Computed values

Rh₈Pt, (110) film, about 11 Å thick ({100} on the underlying cubic axes), with Au for the outermost Rh
functional: DFT-HSE06
calculated band gap: 0.00 eV

Ti₂RhN (R3̄m), (112̄0)-oriented surface, 8.7 Å film
functional: BEEF-vdW
remark: doubtful: it includes the strain energy of another functional's geometry
surface energy: 2.18 J/m2